Calculated properties

| Formula | System | Functional | Remark | Log10 of the reaction probability per collision from the gas (300 °C, if the layer doesn't block it) |
|---|---|---|---|---|
| reaction Rh(CH2CHCHCH2)(Cp)* → Rh(CH2CHCHCH)(Cp)* + H* on Rh(111) precovered with 12.7 H per nm² | surface cell area 1.57 nm² | harmonic transition-state theory on rev-vdW-DF2 | this method missed its lab check on clean surfaces' barriers; may be too fast, as any rise to the separated fragments isn't counted | 0.0 |
| HCOOH(a) → HCOO(a) + H(a) on Ru(0001) precovered with 1.3 1,5-COD/nm² | 1.59 nm² cell, cod: 1,5-cyclooctadiene | harmonic transition-state theory on r²SCAN+rVV10//rev-vdW-DF2 | the same calculation in rev-vdW-DF2 missed its lab check on clean surfaces' barriers; any barrier to entering the layer is left out | 0.0 |
| CH3CH2I* → CH3CHI* + H* on Mo(110) precovered with 1.7 C6H6/nm² | surface cell area 1.75 nm² | harmonic transition-state theory on r²SCAN+rVV10//rev-vdW-DF2 | the same calculation in rev-vdW-DF2 missed its lab check on clean surfaces' barriers; any barrier to entering the layer is left out; only an estimate, as no saddle converged; may be too fast, as any rise to the separated fragments isn't counted; a reactant or product has no intact minimum; further bonds break past the saddle | 0.0 |